Computed values

atomic carbon adsorbed as a layer on Rh(211), supercell area of 1.07 nm² / RPBE//rev-vdW-DF2 (remark: the surface itself rearranges; lies above a mixture of thinner and denser layers in rev-vdW-DF2) / mean formation energy per adsorbate (15.0 per nm², against CH4(g) and H2(g)) 2.32 eV
adlayer of CoCp on Co(0001), supercell area of 0.85 nm² / rev-vdW-DF2 (remark: not checked against measurements; lies above a mixture of thinner and denser layers in rev-vdW-DF2) / mean formation energy per adsorbate (2.4 per nm², against Co(s), CH4(g) and H2(g)) 5.29 eV
layer of H atoms adsorbed on Sc/Si-terminated ScSi(010) (lattice constants c < a < b), supercell area of 1.16 nm² / optB88-vdW//rev-vdW-DF2 (remark: not checked against measurements) / mean formation energy per adsorbate (0.9 per nm², against H2(g)) -0.41 eV / mean formation energy per adsorbate (2.6 per nm², against H2(g)) -0.41 eV / mean formation energy per adsorbate (5.2 per nm², against H2(g)) -0.28 eV / mean formation energy per adsorbate (6.9 per nm², against H2(g)) -0.21 eV / mean formation energy per adsorbate (9.5 per nm², against H2(g)) -0.17 eV / mean formation energy per adsorbate (12.0 per nm², against H2(g)) -0.14 eV
CH3CH(CH2)CH3/Al3Ti(110) adlayer system with Al termination, supercell area of 1.4 nm² / optB88-vdW//rev-vdW-DF2 (remark: not checked against measurements; at best metastable in rev-vdW-DF2; may be far too high, as forms that rebuild the surface were set aside) / mean formation energy per adsorbate (6.4 per nm², against CH4(g) and H2(g)) 3.09 eV
adlayer of tmm on Al-terminated RuAl(100), 1.07 nm² cell, tmm: trimethylenemethane / r2SCAN+rVV10//rev-vdW-DF2 (remark: not checked against measurements; a forced packing, past saturation) / mean formation energy per adsorbate (4.7 per nm², against CH4(g) and H2(g)) 4.42 eV / mean formation energy per adsorbate (5.6 per nm², against CH4(g) and H2(g)) 5.12 eV
adlayer of iPr-amd on Al/Ni-terminated NiAl(110), 1.64 nm² cell, iPr-amd: N,N'-diisopropylacetamidinate / r2SCAN+rVV10//rev-vdW-DF2 (remark: not checked against measurements) / mean formation energy per adsorbate (0.6 per nm², against CH4(g), NH3(g) and H2(g)) 6.24 eV / mean formation energy per adsorbate (1.2 per nm², against CH4(g), NH3(g) and H2(g)) 6.27 eV / mean formation energy per adsorbate (1.8 per nm², against CH4(g), NH3(g) and H2(g)) 6.57 eV
adlayer of SiF on Si-terminated PtSi(011) (axes b < a < c), supercell area of 1.58 nm² / RPBE//rev-vdW-DF2 (remark: not checked against measurements; the surface itself rearranges) / mean formation energy per adsorbate (10.8 per nm², against HF(g), SiH4(g) and H2(g)) -0.83 eV
molybdenum (321) surface with adsorbed CH2CHCH2, supercell area of 1.11 nm² / r2SCAN+rVV10//rev-vdW-DF2 (remark: a forced packing, past saturation) / mean formation energy per adsorbate (8.1 per nm², against CH4(g) and H2(g)) 3.06 eV
an adlayer of CH3C on Si-terminated IrSi(011) (axes b < a < c), 1.57 nm² cell / RPBE//rev-vdW-DF2 (remark: not checked against measurements; the surface itself rearranges; at best metastable in rev-vdW-DF2) / mean formation energy per adsorbate (10.2 per nm², against CH4(g) and H2(g)) 3.72 eV
an adlayer of Cp on Si-terminated NbSi2(10-12), 2.05 nm² cell / rev-vdW-DF2 (remark: not checked against measurements; lies above a mixture of thinner and denser layers in rev-vdW-DF2) / mean formation energy per adsorbate (4.9 per nm², against CH4(g) and H2(g)) 5.91 eV
adlayer of Cp on Ni/Si-terminated NiSi(010) (axes b < a < c), supercell area of 1.73 nm² / rev-vdW-DF2 (remark: not checked against measurements; a forced packing, past saturation) / mean formation energy per adsorbate (5.2 per nm², against CH4(g) and H2(g)) 5.81 eV
ruthenium (10-11) surface with adsorbed CHC, supercell area of 0.93 nm² / RPBE//rev-vdW-DF2 (remark: a forced packing, past saturation) / mean formation energy per adsorbate (10.8 per nm², against CH4(g) and H2(g)) 3.64 eV
layer of atomic iodine adsorbed on the silicon-terminated (10-11) face of hexagonal MoSi2, supercell area of 1.07 nm² / rev-vdW-DF2 (remark: not checked against measurements) / mean formation energy per adsorbate (5.6 per nm², against I2(g)) -1.29 eV
an adlayer of MoCp on Si-terminated Mo3Si(110), 2.03 nm² cell / r2SCAN+rVV10//rev-vdW-DF2 (remark: not checked against measurements) / mean formation energy per adsorbate (3.9 per nm², against Mo(s), CH4(g) and H2(g)) 5.61 eV
atomic H overlayer on Si-terminated RhSi(011) in the MnP structure, with axes b < a < c, supercell area of 1.58 nm² / RPBE//rev-vdW-DF2 (remark: not checked against measurements) / mean formation energy per adsorbate (24.0 per nm², against H2(g)) 0.17 eV
CN/TaSi2(10-12) adlayer system with Si termination, supercell area of 1.53 nm² / optB88-vdW//rev-vdW-DF2 (remark: not checked against measurements; the surface itself rearranges) / mean formation energy per adsorbate (5.2 per nm², against CH4(g), NH3(g) and H2(g)) 2.02 eV
an adlayer of atomic C on W(110), 1.14 nm² cell / r2SCAN+rVV10//rev-vdW-DF2 (remark: the surface itself rearranges) / mean formation energy per adsorbate (7.0 per nm², against CH4(g) and H2(g)) 0.88 eV / mean formation energy per adsorbate (10.5 per nm², against CH4(g) and H2(g)) 1.10 eV / mean formation energy per adsorbate (12.3 per nm², against CH4(g) and H2(g)) 1.24 eV / mean formation energy per adsorbate (13.2 per nm², against CH4(g) and H2(g)) 1.28 eV
NH2 adsorbed on Ni-terminated δ-Ni2Si(100) (axes b < a < c), supercell area of 1.05 nm² / rev-vdW-DF2 (remark: not checked against measurements; the surface itself rearranges; at best metastable in rev-vdW-DF2; a forced packing, past saturation) / mean formation energy per adsorbate (15.3 per nm², against NH3(g) and H2(g)) 0.39 eV
γ-TiAl(110) (Al termination) with a CHC adlayer, supercell area of 1.37 nm² / RPBE//rev-vdW-DF2 (remark: not checked against measurements) / mean formation energy per adsorbate (0.7 per nm², against CH4(g) and H2(g)) 2.82 eV / mean formation energy per adsorbate (2.9 per nm², against CH4(g) and H2(g)) 2.83 eV / mean formation energy per adsorbate (4.4 per nm², against CH4(g) and H2(g)) 3.03 eV / mean formation energy per adsorbate (5.8 per nm², against CH4(g) and H2(g)) 3.20 eV / mean formation energy per adsorbate (7.3 per nm², against CH4(g) and H2(g)) 3.40 eV
NH2/IrAl(110), Al/Ir-terminated surface, supercell area of 1.02 nm² / optB88-vdW//rev-vdW-DF2 (remark: not checked against measurements) / mean formation energy per adsorbate (1.0 per nm², against NH3(g) and H2(g)) -0.55 eV / mean formation energy per adsorbate (3.9 per nm², against NH3(g) and H2(g)) -0.54 eV / mean formation energy per adsorbate (5.9 per nm², against NH3(g) and H2(g)) -0.51 eV / mean formation energy per adsorbate (7.8 per nm², against NH3(g) and H2(g)) -0.49 eV / mean formation energy per adsorbate (8.8 per nm², against NH3(g) and H2(g)) -0.37 eV
CH3C/NiSi2(111) adlayer system with Si termination, supercell area of 1.15 nm² / r2SCAN+rVV10//rev-vdW-DF2 (remark: not checked against measurements; lies above a mixture of thinner and denser layers in rev-vdW-DF2) / mean formation energy per adsorbate (1.7 per nm², against CH4(g) and H2(g)) 2.80 eV / mean formation energy per adsorbate (2.6 per nm², against CH4(g) and H2(g)) 2.71 eV
CoAl(110) (Al/Co termination) with an N,N'-dimethylacetamidinate adlayer, 1.6 nm² cell, Me-amd: N,N'-dimethylacetamidinate / RPBE//rev-vdW-DF2 (remark: not checked against measurements; at best metastable in rev-vdW-DF2; a forced packing, past saturation; the program warned about an electronic state) / mean formation energy per adsorbate (5.0 per nm², against CH4(g), NH3(g) and H2(g)) 7.40 eV
NH2 adlayer/TiSi(210) (Si-terminated, b < c < a), supercell area of 0.97 nm² / RPBE//rev-vdW-DF2 (remark: not checked against measurements) / mean formation energy per adsorbate (1.0 per nm², against NH3(g) and H2(g)) -0.27 eV / mean formation energy per adsorbate (4.1 per nm², against NH3(g) and H2(g)) -0.17 eV / mean formation energy per adsorbate (6.2 per nm², against NH3(g) and H2(g)) 0.00 eV / mean formation energy per adsorbate (8.2 per nm², against NH3(g) and H2(g)) 0.06 eV / mean formation energy per adsorbate (12.3 per nm², against NH3(g) and H2(g)) 0.37 eV / mean formation energy per adsorbate (13.3 per nm², against NH3(g) and H2(g)) 0.43 eV
H adlayer on the mixed Al/Sc-terminated Al3Sc(111) surface, supercell area of 1.16 nm² / optB88-vdW//rev-vdW-DF2 (remark: not checked against measurements; the surface itself rearranges; at best metastable in rev-vdW-DF2) / mean formation energy per adsorbate (20.7 per nm², against H2(g)) -0.08 eV
adlayer of ZrCp on Si-terminated ZrSi2(021) (axes c < a < b), supercell area of 1.53 nm² / RPBE//rev-vdW-DF2 (remark: not checked against measurements) / mean formation energy per adsorbate (0.7 per nm², against Zr(s), CH4(g) and H2(g)) 3.99 eV / mean formation energy per adsorbate (1.3 per nm², against Zr(s), CH4(g) and H2(g)) 4.02 eV / mean formation energy per adsorbate (2.0 per nm², against Zr(s), CH4(g) and H2(g)) 4.20 eV / mean formation energy per adsorbate (2.6 per nm², against Zr(s), CH4(g) and H2(g)) 4.51 eV / mean formation energy per adsorbate (3.3 per nm², against Zr(s), CH4(g) and H2(g)) 4.87 eV / mean formation energy per adsorbate (3.9 per nm², against Zr(s), CH4(g) and H2(g)) 5.20 eV
an adlayer of atomic N on Al-terminated Al3Ta(110), 1.4 nm² cell / RPBE//rev-vdW-DF2 (remark: not checked against measurements; the surface itself rearranges; at best metastable in rev-vdW-DF2; may be far too high, as forms that rebuild the surface were set aside) / mean formation energy per adsorbate (11.5 per nm², against N2(g)) -0.45 eV / mean formation energy per adsorbate (12.2 per nm², against N2(g)) -0.34 eV
an adlayer of atomic P on Co/Si-terminated CoSi2(110), 1.21 nm² cell / rev-vdW-DF2 (remark: not checked against measurements; at best metastable in rev-vdW-DF2; lies above a mixture of thinner and denser layers in rev-vdW-DF2) / mean formation energy per adsorbate (15.7 per nm², against PH3(g) and H2(g)) -0.49 eV
an adlayer of atomic Ti on Si-terminated C54-TiSi2(111), 1.36 nm² cell / rev-vdW-DF2 (remark: not checked against measurements; lies above a mixture of thinner and denser layers in rev-vdW-DF2; the program warned about an electronic state) / mean formation energy per adsorbate (4.4 per nm², against Ti(s)) -0.13 eV
atomic chlorine on the Ru/Si-terminated (110) face of CsCl-structured RuSi, supercell area of 0.97 nm² / r2SCAN+rVV10//rev-vdW-DF2 (remark: not checked against measurements) / mean formation energy per adsorbate (1.0 per nm², against Cl2(g)) -1.76 eV / mean formation energy per adsorbate (3.1 per nm², against Cl2(g)) -1.83 eV / mean formation energy per adsorbate (4.1 per nm², against Cl2(g)) -1.87 eV / mean formation energy per adsorbate (5.1 per nm², against Cl2(g)) -1.82 eV / mean formation energy per adsorbate (6.2 per nm², against Cl2(g)) -1.79 eV / mean formation energy per adsorbate (7.2 per nm², against Cl2(g)) -1.74 eV
an adlayer of CH2CHCH2 on Pt(111), 1.29 nm² cell / RPBE//rev-vdW-DF2 / mean formation energy per adsorbate (5.4 per nm², against CH4(g) and H2(g)) 3.93 eV / mean formation energy per adsorbate (6.2 per nm², against CH4(g) and H2(g)) 4.20 eV
an adlayer of TiCp on N/Ti-terminated TiN(100), 1.34 nm² cell / r2SCAN+rVV10//rev-vdW-DF2 (remark: not checked against measurements; at best metastable in rev-vdW-DF2; may be too high, as it was run without spin) / mean formation energy per adsorbate (3.0 per nm², against Ti(s), CH4(g) and H2(g)) 4.97 eV
an adlayer of atomic B on Cu(111), 0.9 nm² cell / rev-vdW-DF2 (remark: lies above a mixture of thinner and denser layers in rev-vdW-DF2) / mean formation energy per adsorbate (4.4 per nm², against BH3(g) and H2(g)) -0.23 eV / mean formation energy per adsorbate (6.7 per nm², against BH3(g) and H2(g)) -0.53 eV / mean formation energy per adsorbate (8.9 per nm², against BH3(g) and H2(g)) -0.58 eV / mean formation energy per adsorbate (11.1 per nm², against BH3(g) and H2(g)) -0.66 eV / mean formation energy per adsorbate (13.3 per nm², against BH3(g) and H2(g)) -0.76 eV / mean formation energy per adsorbate (15.5 per nm², against BH3(g) and H2(g)) -0.73 eV